Computed values

formula & symmetry & case & method & result \\
\hline
MgCd$_{4}$S$_{3}$Te$_{2}$ & Cm & - & HSE06 hybrid DFT & energy of formation -0.76 eV per atom \\
InGa2As2Sb & Cm & (010) surface, 8.4 Å film & optPBE-vdW & electron affinity 4.04 eV \\
V5S8 & C2/m & P substituting for V (site 1 of 3), 20% P & r2SCAN meta-GGA & net spin moment of the cell 7.022 μB; largest spin moment on one atom 1.654 μB \\
Ge$_{7}$S$_{3}$Se$_{4}$ & Cm & neutral Vac$_\text{Se}$ defect (site 3 of 4), 42-atom cell & r2SCAN meta-GGA & calculated gap between filled and empty levels 0.000 eV \\
Cu$_{4}$Pt$_{5}$Mo & P4/mmm & (110) facet, 5.8 Å film & HSE06 hybrid DFT & work function 5.09 eV \\
AuVHf$_{2}$C & P4/mmm & - & PBEsol+DMFT & largest lasting moment of a d shell in the paramagnet 1.087 μB; largest instantaneous moment of a d shell 2.044 μB \\
ZnCu$_{6}$Pt & P4/mmm & - & HSEsol & density of states within about 0.4 eV of the Fermi level 0.202 states/eV per atom \\
In$_{3}$Zn$_{4}$La$_{2}$Mg & C222 & Pb$_\text{In}$ defect (4-fold site), 1 in 9 & r2SCAN meta-GGA & substitution energy 0.21 eV \\
pentatitanium trisilicide & I4/mcm & Sn$_\text{Si}$ defect (10-fold site), 1 in 12 & rev-vdW-DF2 & density of states within about 0.4 eV of the Fermi level 1.092 states/eV per atom \\
Sc5Si3 & P63/mcm & Rh substituting for Sc (8-fold site), 1 in 20 & r2SCAN meta-GGA & density of states within about 0.4 eV of the Fermi level 0.615 states/eV per atom \\
As$_{3}$Se$_{4}$ & R-3m & nanosheet, 2 layers & HSE06+D3(BJ) & calculated band gap 0.00 eV \\
Cu$_{5}$Ni$_{2}$Co$_{3}$ & P3m1 & Pd$_\text{Cu}$ defect (site 2 of 5), 20% Pd & WC & density of states within about 0.4 eV of the Fermi level 0.796 states/eV per atom; spin polarisation near the Fermi level -51.48 %; net spin moment of the cell 6.189 μB; largest spin moment on one atom 1.761 μB \\
ordered Hf$_{0.2}$Ti$_{0.8}$N & I4/mmm & (110) facet, 8.6 Å film & r2SCAN meta-GGA & work function 2.43 eV \\
BiPd$_{2}$La$_{2}$ & P4/mbm & neutral Vac$_\text{La}$ defect, 30-atom cell, from the pure elements & DFT (PBEsol) & defect formation energy 3.44 eV \\
Ni$_{5}$Mo & F-43m & - & HSE06 hybrid DFT & Poisson's ratio (Hill average) 0.365 \\
SbSeCl & P2$_{1}$/m & - & DFT-LDA & volume 26.5 Å³ per atom \\